Compound & Symmetry & Functional & Colour parameter L* & CIELAB a* & b* (CIELAB color) & Colour coordinate C* (CIELAB) \\
\hline
Pt4Sc2SiSn & Amm2 & DFT (r2SCAN) & 75 & -2 & 3 & 3 \\
CuGa3Sc2 & Fmmm & DFT (r2SCAN) & 74 & 3 & 3 & 4 \\
Cu2Ga2NiPdZr2 & P-4m2 & DFT (r2SCAN) & 72 & 3 & -1 & 3 \\
tin triphosphide & R-3m & DFT (r2SCAN) & 70 & 1 & -5 & 5 \\
CoNi7 & P-6m2 & DFT (r2SCAN) & 88 & -1 & 3 & 3 \\
In3O6Sn & R-3 & DFT (r2SCAN) & 13 & 16 & -21 & 27 \\
B2Ru2Y & Fddd & DFT (r2SCAN) & 77 & -1 & 5 & 5 \\
Mg2Au4Zn3 & C2/m & DFT (r2SCAN) & 91 & 0.00 & 3 & 3 \\
Cu5Ge2 & R-3m & DFT (r2SCAN) & 77 & 34 & 20 & 39 \\
Hf3Ni2Au3 & P-62m & DFT (r2SCAN) & 73 & 4 & 2 & 4 \\
Ge2Mg2NiRh & Ibam & DFT (r2SCAN) & 75 & -5 & 12 & 13 \\
Sc2InGe & P21/m & DFT (r2SCAN) & 74 & -1 & 3 & 3 \\
InIrRhZn & F-43m & DFT (r2SCAN) & 77 & -2 & 2 & 3 \\
Al8Cu4Y & I4/mmm & DFT (r2SCAN) & 84 & 0.00 & -2 & 2 \\
MgPt & P4/mmm & DFT (r2SCAN) & 86 & 1 & 4 & 4 \\
GeNbTi2 & P4/mmm & DFT (r2SCAN) & 80 & -1 & 4 & 4 \\
AlCa2 & I4/mmm & DFT (r2SCAN) & 84 & 1 & 22 & 22 \\
Y4AsPSe2 & P2/m & DFT (r2SCAN) & 47 & -10 & -16 & 19 \\
Ga6IrSr2 & P-3m1 & DFT (r2SCAN) & 83 & -1 & 10 & 10 \\
heazlewoodite-type trinickel diselenide & - & DFT (r2SCAN) & 82 & -1 & 7 & 7 \\
Ni2CuGa & Fm-3m & DFT (r2SCAN) & 78 & 0.00 & 7 & 7 \\
CaCo2Ga2B & P4/mmm & DFT (r2SCAN) & 67 & 7 & -2 & 8 \\
IrNi3 & Imm2 & DFT (r2SCAN) & 87 & 1 & 1 & 1 \\
AuInTiZr & P4mm & DFT (r2SCAN) & 75 & -1 & 5 & 5 \\